Simulation summary

La2Ni3RhSi4 (space group P-4m2)
functional: r2SCAN
La 5d projected DOS at the Fermi level (states/eV per La atom): 0.65
La 4f projected DOS at the Fermi level (states/eV per La atom): 0.070
Ni 3d projected DOS at the Fermi level (states/eV per Ni atom): 0.37
Rh 4d projected DOS at the Fermi level (states/eV per Rh atom): 0.50
Si 3p projected DOS at the Fermi level (states/eV per Si atom): 0.32

alpha-thorium dicarbide
functional: r2SCAN
Th 6d projected DOS at the Fermi level (states/eV per Th atom): 0.31
Th 5f projected DOS at the Fermi level (states/eV per Th atom): 0.28
C 2p projected DOS at the Fermi level (states/eV per C atom): 0.19

Sn3O(PO4)3 (space group P2_1/m)
functional: r2SCAN
Sn 5s projected DOS at the Fermi level (states/eV per Sn atom): 0.23
Sn 5p projected DOS at the Fermi level (states/eV per Sn atom): 0.070
P 3p projected DOS at the Fermi level (states/eV per P atom): 0.012
O 2p projected DOS at the Fermi level (states/eV per O atom): 0.034

Pd6GeSb (space group P4/mmm)
functional: r2SCAN
Pd 4d projected DOS at the Fermi level (states/eV per Pd atom): 0.28
Ge 4s projected DOS at the Fermi level (states/eV per Ge atom): 0.028
Ge 4p projected DOS at the Fermi level (states/eV per Ge atom): 0.36
Sb 5s projected DOS at the Fermi level (states/eV per Sb atom): 0.040
Sb 5p projected DOS at the Fermi level (states/eV per Sb atom): 0.63

Fe7Al4Ge6 (space group Im-3m)
functional: r2SCAN
Fe 3d projected DOS at the Fermi level (states/eV per Fe atom): 0.66
Al 3p projected DOS at the Fermi level (states/eV per Al atom): 0.052
Ge 4s projected DOS at the Fermi level (states/eV per Ge atom): 0.013
Ge 4p projected DOS at the Fermi level (states/eV per Ge atom): 0.069

Sr2IrN2 (space group I4/mmm)
functional: r2SCAN
Sr 4d projected DOS at the Fermi level (states/eV per Sr atom): 0.25
Ir 5d projected DOS at the Fermi level (states/eV per Ir atom): 0.97
N 2p projected DOS at the Fermi level (states/eV per N atom): 0.40

Sr3Ca5Mn8O23 (space group Pm)
functional: r2SCAN+U
Sr 4d projected DOS at the Fermi level (states/eV per Sr atom): 0.003
Ca 3d projected DOS at the Fermi level (states/eV per Ca atom): 0.002
Mn 3d projected DOS at the Fermi level (states/eV per Mn atom): 0.16
O 2p projected DOS at the Fermi level (states/eV per O atom): 0.033

SrAu4Al (space group Cmcm)
functional: r2SCAN
Sr 4d projected DOS at the Fermi level (states/eV per Sr atom): 0.32
Au 5d projected DOS at the Fermi level (states/eV per Au atom): 0.069
Al 3p projected DOS at the Fermi level (states/eV per Al atom): 0.45